DFT results

Q: What does PBEsol on HSE06 geometries give for the gallium-nitrogen pair (GaAs–NAs) in zinc-blende gallium arsenide (F-43m) (charge -1, spin 1/2, about C1 symmetry, nucleus: As with 4 Ga at 2.45 to 2.50 Å, 4.0 Å from the atom with the most spin)?
A: The quadrupole coupling constant e²qQ/h of ⁷⁵As is -14.9 MHz and the net spin within the atom's Voronoi cell is 0.050 electrons.